Within rVV10, a neutral missing Al atom in monoclinic VAl2Cl8 (No. 15) (44 atoms per supercell) is found to have a total spin moment per cell of 9 μ_B and a largest local magnetic moment (spin contribution) of 2.376 μ_B.
A neutral missing Zn atom in monoclinic CuZnF5 (No. 15) (28 atoms per supercell) was studied in WC (remark: not the ground state; doubtful: the moment doesn't fit the electron count, so bands are partly filled on this k-mesh), where its total spin moment per cell equals 0.566 μ_B and its largest local magnetic moment (spin contribution) equals 0.156 μ_B.
Within r2SCAN, Ga substituting for Si in CaMnSi2O6 (C2/c) (1 in 8) (remark: not the ground state) is found to have a total spin moment per cell of 19 μ_B and a largest local magnetic moment (spin contribution) of 4.344 μ_B.
A Ni substitutional on Ag in trigonal LaAgCdP2 (No. 156) (1 out of 9) was studied in SCAN+rVV10, where its total spin moment per cell equals 0.999 μ_B and its largest local magnetic moment (spin contribution) equals 0.594 μ_B.
An O substitutional on Cl (2-fold site) in monoclinic MgTl2Cl4 (No. 12) (dopant: O, 12.5%) was studied in PBEsol, where its total spin moment per cell equals 1 μ_B and its largest local magnetic moment (spin contribution) equals 0.619 μ_B.
Within rVV10, a neutral missing Ni atom (site 3 of 3) in orthorhombic CrRh2Ni5 (No. 55) (32 atoms per supercell) (remark: doubtful: the cells may be in different spin or electronic states, so their differences needn't come from the stated change) is found to have a total spin moment per cell of 1.07 μ_B.
Within PBEsol, a F substitutional on S (next to 4 Zn) in orthorhombic CdZn4S2Se3 (No. 44) (1 out of 6) (remark: doubtful: the moment doesn't fit the electron count, so bands are partly filled on this k-mesh) is found to have a total spin moment per cell of 0.875 μ_B and a largest local magnetic moment (spin contribution) of 0.083 μ_B.
The neutral Tl self-interstitial in rhombohedral Li2TlBiCl6 (No. 148) (30 atoms per supercell) was studied in PBEsol, where its total spin moment per cell equals 1 μ_B and its largest local magnetic moment (spin contribution) equals 0.339 μ_B.
Within LDA, Pb substituting for As in Ca2AlGeAs (P-1) (1 in 6) (remark: doubtful) is found to have a total spin moment per cell of 0.286 μ_B and a largest local magnetic moment (spin contribution) of 0.123 μ_B.
A neutral missing Ba atom in tetragonal Ba2ScTaO6 (No. 123) (30 atoms per supercell) was studied in r2SCAN, where its total spin moment per cell equals 2 μ_B and its largest local magnetic moment (spin contribution) equals 0.301 μ_B.
A Ti substitutional on Bi in cubic bismuth orthosilicate (No. 220) (1 out of 8) was studied in TM, where its total spin moment per cell equals 1 μ_B and its largest local magnetic moment (spin contribution) equals 0.819 μ_B.
Within rVV10, a neutral missing Tl atom in rhombohedral thallium tin trichloride (No. 148) (30 atoms per supercell) is found to have a total spin moment per cell of 0.999 μ_B and a largest local magnetic moment (spin contribution) of 0.214 μ_B.
A neutral Mo-on-Te antisite defect in orthorhombic W3MoSe6Te2 (No. 44) (24 atoms per supercell) was studied in HSE06, where its total spin moment per cell equals 2 μ_B and its largest local magnetic moment (spin contribution) equals 1.860 μ_B.
Au substituting for Al in Mn2CoAl (F-43m) (6.25% Au) was studied in PBEsol (remark: doubtful: the moment doesn't fit the electron count, so bands are partly filled on this k-mesh), where its total spin moment per cell equals 30.22 μ_B and its largest local magnetic moment (spin contribution) equals 2.483 μ_B.
Within PBEsol, a neutral As vacancy (site 3 of 6) in InGaAl4As6 (P3m1) (48-atom cell) (remark: doubtful: the moment doesn't fit the electron count, so bands are partly filled on this k-mesh) is found to have a total spin moment per cell of 0.556 μ_B and a largest local magnetic moment (spin contribution) of 0.049 μ_B.
A B substitutional on O in O1-nickel dioxide (1 out of 18) was studied in PBEsol+SOC, where its total spin moment per cell equals 0.995 μ_B, its largest local magnetic moment (spin contribution) equals 0.317 μ_B and its largest orbital moment magnitude on any atom equals 0.158 μ_B.